Calculated properties

We ran RPBE//rev-vdW-DF2 on the elementary step Ru(C2H5)Cp(CO)2* → Ru(CH3CH)Cp(CO)2* + H* on the Ru(0001) surface precovered with 5.0 C2H5 species per nm² (slab cell with a surface area of 1.59 nm²) (remark: the layer rearranges into a higher form than its reference, and a lower one may exist; the search may have missed a lower arrangement of the layer; it binds differently on the clean surface) and found that its E_TS(covered) − E_TS(clean), both relative to the gas phase is 3.26 eV.
When La_Al–Cl_O in alpha-Al2O3 (space group R-3c, no. 167) (charge state +1) is calculated with r²SCAN (remark: such values missed their lab check), the initial-state chemical shift of the oxygen 1s binding energy for one atom 3.7 Å from the centre of the defect, referenced to the perfect lattice is 0.52 eV, the initial-state chemical shift of the oxygen 1s binding energy for one atom 3.8 Å from the centre of the defect, referenced to the perfect lattice is 0.68 eV, the initial-state chemical shift of the oxygen 1s binding energy for one atom 3.9 Å from the centre of the defect, referenced to the perfect lattice is 0.66 eV, the initial-state chemical shift of the oxygen 1s binding energy for one atom 4.0 Å from the centre of the defect, referenced to the perfect lattice is 0.40 eV, the initial-state chemical shift of the oxygen 1s binding energy for one atom 4.9 Å from the centre of the defect, referenced to the perfect lattice is 0.55 eV and the initial-state chemical shift of the oxygen 1s binding energy for one atom 5.4 Å from the centre of the defect, referenced to the perfect lattice is 0.53 eV.
We ran r²SCAN on an O vacancy with added 2 H near the interface of amorphous HfO2 on amorphous InGaZn4O7 (1.8 Å into the amorphous InGaZn4O7 from interface 1) (remark: one site in one model; a lower structure may be missing; the passivant doesn't stay bonded at the defect; binding against interstitial H probably comes from the glass's unlike sites, not an attraction; not checked against measurements) and found that its binding energy of 2 H atoms relative to separate interstitials 5.8 Å into amorphous InGaZn4O7 (positive if bound), Fermi level in the middle of the amorphous InGaZn4O7 band gap is 0.65 eV.
We ran r²SCAN-D4//ωB97X-D3(BJ) on the homogeneous gas-phase protolytic reaction between TaBr5 and CH3SH producing Ta(CH3S)Br4 and HBr (remark: the same calculation in ωB97M-V missed its lab check on activation energies; the saddle lies below the separated products) and found that its 298 K activation enthalpy for the singlet channel measured from the separated-reactant asymptote is 9.3 kJ/mol.
We ran PBEsol on HSE06 geometries on interstitial Ir in beta-Si3N4 (space group P63/m) (charge +1, spin 1, about S6 symmetry, nucleus: Si with 4 N at 1.71 to 1.76 Å, 2.81 Å from the atom with the most spin, mean of 6 alike) and found that its atomic spin population (Voronoi partitioning) is -0.002 electrons.
We ran r²SCAN+rVV10//rev-vdW-DF2 on the conversion of surface-bound CH3CH(CH3)OH to surface-bound CH3C(CH3)OH and one H adatom on Rh(111) with acac preadsorbed at an areal density of 1.9 nm⁻² (1.57 nm² cell, acac: acetylacetonate) (remark: the same calculation in rev-vdW-DF2 missed its lab check on clean surfaces' barriers; the barrier may be too high, as the path starts above the reactants' lowest state; any barrier to entering the layer is left out; the slab's lower magnetic state isn't used) and found that its transition-state energy relative to the gas-phase reactant is -0.16 eV.
When Ge_Al–Ga_Al in wurtzite AlN (charge +1, atom: N with 1 Ge at 1.88 Å, 2 Al at 1.91 Å and 1 Ga at 1.98 Å, 1.9 Å from the defect) is calculated with HSE06 ΔSCF on r²SCAN geometries (remark: such values missed their lab check), the N 1s binding energy shift with respect to the pristine bulk is 1.25 eV.
We ran PBEsol on r²SCAN+rVV10 geometries on a Ruddlesden-Popper Sr5Ti4O13 supercell (2 f.u.) in which Hf replaces 1 of the Ti atoms (stress-free, space group C2, the ideal Ruddlesden-Popper cell's axes a ≤ b) (remark: this method missed its lab check) and found that its ε_∞ along a is 5.63, its ε_∞ (E ∥ b) is 5.63 and its ε_∞ along c is 5.47.
We ran LAK on r²SCAN geometries on an O atom (bonded to 1 Ga and 2 Zn; to 2 Ga and 1 Zn without the defect; 3.28 Å from the defect) at an O vacancy holding two H (charge 0; as two H on metals; the missing O was bonded to 2 Ga and 1 Zn; nearest metals Ga at 1.8 Å, Zn at 2.0 Å, Zn at 3.0 Å, Zn at 3.1 Å and Ga at 3.2 Å) in amorphous Ga-Zn-O with Ga:Zn = 1:1 (remark: such values missed their lab check; a learned potential made the glass; includes a lasting rearrangement of the glass) and found that its C_Q(¹⁷O) is -4.68 MHz.
We ran DFT-LDA on Bi–K co-substituted CaTiO3 perovskite, 1 Bi + 1 K on Ca sites in a 8-f.u. cell (lowest-energy configuration found, zero stress, space group Pm, pseudocubic axes a ≤ b ≤ c, single-domain response at 0 K and constant strain) (remark: the same calculation in r2SCAN+rVV10 missed its lab check; the perovskite cell's tilts and polarity may come from its cation order; functionals disagree over twofold along one direction; functionals give different space groups; the cell is polar, so this may be a frozen ferroelectric's response; r2SCAN+rVV10 overestimates undoped CaTiO3's permittivity) and found that its static relative permittivity ε_r (lowest principal value) is 33.6, its principal static dielectric constant ε_2 (ε_1 ≤ ε_2 ≤ ε_3) is 135 and its maximum static dielectric eigenvalue ε_max is 142.
When Va_Ga–Cd_Ga in 3C-GaP (lowest-energy configuration for each charge state) is calculated with HSE (remark: the pair may not be bound; not checked against measurements), the relaxation volume ΔV_rel of the -3 charge state, Fermi energy at the valence band edge is -4.0 Å³, the Ω_rel for q = -3 with E_F at the conduction-band minimum is 5.7 Å³, the lower bound over defect orientations of the formation energy change per unit tensile biaxial strain in the (001) plane, charge -3, Fermi level at VBM is -3 meV/%, the upper bound over defect orientations of the formation energy change per unit tensile biaxial strain in the (001) plane, charge -3, Fermi level at VBM is 81 meV/%, the lowest slope of formation energy vs. tensile strain among defect orientations, uniaxial stress along [110], charge -3, Fermi level at the valence band maximum is -12 meV/% and the strain coefficient of the formation energy (tension positive) for uniaxial loading along [110] with free lateral relaxation, most positive over orientations, charge -3, Fermi level at E_V is 91 meV/%.
We ran GGA-PBEsol on the band of the Si-O stretch of OH bonded to Si (mixed with the motion of the slab's own bonds; the higher in wavenumber of 2 such; 4 modes per cell) at the reacting site before the step O-H* + O-MoOCl3* → (O)2MoOCl2* + HCl (earlier: MoOCl4 binds at O-H and loses Cl as HCl) on a-SiO2 surface at a coverage of 4.1 OH/nm² (1.5 nm² per periodic cell) (remark: one small patch, and a learned potential made the glass) and found that its mean internuclear distance r of the bonds taking part in the stretch is 1.608 angstrom.
When I in place of one Ni atom 5.2 Å below the ferromagnetic Ni(100) surface is calculated with r²SCAN+rVV10 on rescaled rev-vdW-DF2 geometries (remark: the same calculation in rev-vdW-DF2 missed its lab check on pure metals), the substitution energy with I referenced to HI(g) − ½ H2(g) and Ni to ferromagnetic bulk Ni is 2.62 eV.
We ran r²SCAN+rVV10 on GaN(10-10) whose top Ga and N atoms carry one NH2 and one H respectively, after adsorbing 6.1 HF per nm² (0.99 nm² slab cell) (remark: from a provisional projection) and found that its average ICOHP of the F-Ga bonds for added F coordinated to 1 Ga is -6.01 eV and its ⟨ICOBI⟩(F–Ga), added F, CN_Ga = 1 is 0.53.
When a free-standing (110) film of 6 cation layers cut from rutile (P42/mnm) SnO2 (2×1 cell, bare, doped with 1 Ge for Sn per 43 Å² cell, dopants in the middle layers) is calculated with r²SCAN+rVV10 (remark: not checked against measurements), the layer-resolved mean bond-vector change on doping, cation layer 1 from either surface, face-averaged is 0.01 angstrom, the layer-resolved mean bond-vector change on doping, cation layer 2 from either surface, face-averaged is 0.01 angstrom and the layer-resolved mean bond-vector change on doping, cation layer 3 from either surface, face-averaged is 0.05 angstrom.
When an ordered monolayer of the amine C12H27N (R-NH2 → RNH2*, R = dodecyl) on bare tetragonal W2N(001), of the β-Mo2N type (3.64 molecules per nm², 2 per cell) is calculated with rev-vdW-DF2 (remark: this kind of calculation missed its lab check; such changes were mostly too negative), the WF shift vs. uncoated substrate is -2.23 eV.
When the reaction MoF2* + H* → MoF* + HF* on Si-terminated Mo5Si3(110) is calculated with rev-vdW-DF2 (remark: the saddle is only one stage's, and another may be higher; DFT didn't follow the whole path), the molybdenum-fluorine distance in the activated complex (bond being broken) is 2.20 angstrom, the F-H bond length in the transition state (forming bond) is 1.23 angstrom, the rigid-slab imaginary frequency at the first-order saddle point, given as a positive number is 1030 cm⁻¹, the net Bader charge of the adsorbate at the transition state is -0.13 e and the ZPE(TS) − ZPE(reactant state) is -0.08 eV.
We ran r²SCAN on HSE06 geometries on Va_N–Mg_B in h-BN (at the measured lattice, charge -1, spin 1/2, about Cs symmetry, nucleus: N with 3 B at 1.43 to 1.46 Å, 1.46 Å from the atom with the most spin, mean of 2 alike) (remark: in a test radical the isotropic part was over 25% off the all-electron value) and found that its ¹⁴N Fermi contact hyperfine constant is -1.12 MHz and its axial part b of the ¹⁴N hyperfine interaction (A∥ = a_iso + 2b) is 0.39 MHz.
We ran HSE on S_O–Al_Hf in monoclinic HfO2 (space group P2_1/c, no. 14) (charge 0, spin 1/2, on the O site with 3 Hf at a mean 2.08 Å, about C1 symmetry, nucleus: Al with 4 O at 1.76 to 2.09 Å and 1 S at 2.25 Å, part of the defect, 2.25 Å from the atom with the most spin) (remark: this charge is never the stable one; the isotropic part lacks core polarization) and found that its smallest-magnitude principal component of A(²⁷Al) is -5.98 MHz, its intermediate-magnitude principal value of the ²⁷Al hyperfine tensor is -8.20 MHz and its aluminum-27 A-tensor principal value with the largest magnitude is -8.99 MHz.
We ran RPBE on oxygen vacancy near the HfO2/Si(001) interface (2.7 Å into the amorphous HfO2 from interface 1, the upper (001) face of Si against HfO2, total charge 0, reaction: the O vacancy + H2 → 2 H on its cations) (remark: one path at one site in one model; the start was held apart, and is no minimum; the H2 is bound to the site; not checked against measurements) and found that its ΔE = E_final − E_initial is -1.94 eV.
We ran LC-ωPBE-D3(BJ)/SMD//B3LYP-D4 on the cleavage of the Si–O bond in the oxynitride cluster model Si(NH2)2(OH)–OSiH3 of silicon oxynitride by F⁻ and NH4⁺ in water (associative reaction path, 1 M etchant as a preformed complex, 3 added explicit waters) (remark: this method missed its lab check; the change with temperature is unreliable; probably overstates the barrier, as another protonated group would leave first) and found that its log10 of the Eyring rate constant per bond (s⁻¹) at 80 °C and 1 M preassociated etchant is 2.3.
When the aqueous cleavage of the Si-Si bond of SiH2(SiH3)-SiH3 (a cluster model of silicon) by OH⁻ (1 further explicit water, etchant at 1 mol/L, associative path) is calculated with B3LYP-D4/C-PCM (remark: this method missed its lab check; the vibrations don't confirm a saddle; with so few waters the barrier may be far off), the increase in Gibbs energy at 25 °C across the pair of points setting the barrier in ωB97M-V is 40.5 kJ/mol.
When an In atom (bonded to 4 O at 2.05 to 2.15 Å) in amorphous In-Ga-O with In:Ga = 1:2 (defect-free, melt-quenched sample 8) is calculated with HSE06 on r²SCAN geometries (remark: such values missed their lab check, which had only other elements; a learned potential made the glass), the ¹¹⁵In quadrupolar coupling constant C_Q is 290 MHz.
We ran LAK on r²SCAN geometries on a Zn atom (neighbours O at 1.91, 1.93, 2.11 and 2.48 Å; nearest metal Ga at 2.87 Å; 1.88 Å from the defect) at an O vacancy (charge +1; the missing O was bonded to 1 Ga and 2 Zn; nearest metals Ga at 1.6 Å, Zn at 1.9 Å, Zn at 2.1 Å, Ga at 2.9 Å and Zn at 3.4 Å) in amorphous Ga-Zn oxide (Ga:Zn = 1:2) (remark: not checked against measurements; a learned potential made the glass; the isotropic part lacks core polarization; this form is never the stable one in HSE06) and found that its contact hyperfine coupling to the Zn-67 nucleus is 10.7 MHz, its principal value of A(⁶⁷Zn) with the smallest magnitude is 0.1 MHz, its intermediate-magnitude principal component of the zinc-67 hyperfine interaction is 7.2 MHz and its principal ⁶⁷Zn hyperfine coupling constant of largest magnitude is 24.8 MHz.
We ran CCSD(T) with measured sublimation enthalpies and rev-vdW-DF2's formation energy of the solid on the reaction RuH2(PF3)4(g) + AlH3(N(CH3)3)(g) → RuAl(s) + N(CH3)3(g) + 4 PF3(g) + 5/2 H2(g) and found that its Δ_rH(298 K) is 1.17 eV.
When Si on Al's site at the Al core of the 30° Shockley partial in AlSb (space group F-43m) (Burgers vector 1/6⟨112⟩, line along ⟨110⟩, glide plane (111), core structure: glide set, with its core atoms paired along the line, one defect per 17.5 Å of line) is calculated with r²SCAN (remark: this method missed its lab check in Si; includes the potential of a charged line, which depends on the cell), the binding energy to the dislocation in charge state +1 (positive = attractive) is 0.86 eV.
We ran r²SCAN+rVV10 on a single Pt adatom on bare ZrN(100) (remark: the program warned about an electronic state) and found that its shortest distance to an Zr atom at the most stable adsorption site is 2.63 angstrom, its z_ad − z_top(clean) at the lowest-energy site is 2.19 angstrom, its Bader charge at the lowest-energy site is -1.04 e and its absolute Hirshfeld spin moment of the adatom at its most stable site is 0.00 μ_B.
We ran HSE06 ΔSCF on an O atom (bonded to 1 Ga at 1.81 Å and 2 Zn at 1.92 to 1.93 Å; 5.3 Å from the defect's centre; 0.3 Å into the amorphous InGa3Zn2O8 from the interface) at an O vacancy (charge 0; 1.1 Å into the amorphous HfO2 from the interface) in a stack of amorphous InGa3Zn2O8 capped with amorphous HfO2 (remark: atoms' shifts narrowly missed their lab check; one small model of the interface) and found that its E_B − ⟨E_B⟩ for O 1s (average taken inside the amorphous InGa3Zn2O8 without the defect) is -1.02 eV.
We ran r²SCAN on the S_O defect in MgAl2O4 spinel and found that its nearest-neighbour S–O distance, charge state +4 is 1.66 angstrom, its Δr(S) from the lattice site, q = +4 is 1.67 angstrom, its nearest-neighbour S–O distance, charge state +2 is 1.78 angstrom, its Δr(S) from the lattice site, q = +2 is 0.62 angstrom, its nearest-neighbour S–Al distance, charge state +1 is 2.29 angstrom and its Δr(S) from the lattice site, q = +1 is 0.47 angstrom.
When Os randomly substituted for Al in OsAl (space group Pm-3m, no. 221) (defect site fraction 6.1/100 overall, 12% on Al sites, spin-polarized with FM initial guess) is calculated with r²SCAN on PBEsol geometries (remark: some moments ended antiparallel, which may not be the lowest order; this functional tends to overestimate metals' moments; relaxed without spin), the magnetic moment magnitude averaged over atoms is 0.06 μ_B and the max. abs. site magnetic moment is 1.41 μ_B.
When diffusion of the Si vacancy along the coincidence interface of tetragonal MoSi2(110) with N-terminated TiN(111) (4:9 supercell match, relative rotation 0.1°, with the strain (0.9% and 0.6%) applied to TiN) is calculated with GGA-PBEsol (remark: the same calculation in r2SCAN missed its lab check; an idealized interface), the migration barrier in the easiest direction minus the bulk's, plus the segregation energy is -0.54 eV.
We ran HSE on O_N–B_Si in Si2N2O (space group Cmc2_1, no. 36) (q = +1, S = 1/2, approximately C1 symmetry) and found that its total spin-up minus spin-down population of the B atoms is -0.01 electrons, its total spin-up minus spin-down population of the N atoms is 0.94 electrons, its total spin-up minus spin-down population of the O atoms is 0.08 electrons and its total spin-up minus spin-down population of the Si atoms is -0.01 electrons.